Simulation summary

HISS predicts that the (V_O + S) complex near the SiO$_{2}$/4H-SiC interface, polar faces (0.9 Å into the amorphous SiO2 from interface 1, the Si face, (0001), of 4H-SiC against SiO2) (remark: one site in one model; not checked against measurements) has a passivation reaction energy (negative if exothermic) exchanging atoms with orthorhombic S8 (Fermi level at mid-gap of 4H-SiC) of -0.88 eV and a passivation reaction energy (negative if exothermic) from H2S, releasing H2 (Fermi level at mid-gap of 4H-SiC) of -0.38 eV.

HSE06 gives an S-decorated O vacancy near the SiO$_{2}$/Si(001) interface in model 2 (0.8 Å into the Si from interface 1) (remark: one site in one model; not checked against measurements) a passivation reaction energy (negative if exothermic) exchanging atoms with orthorhombic S8 (Fermi level at mid-gap of Si) of -1.04 eV and a passivation reaction energy (negative if exothermic) from H2S, releasing H2 (Fermi level at mid-gap of Si) of -0.62 eV.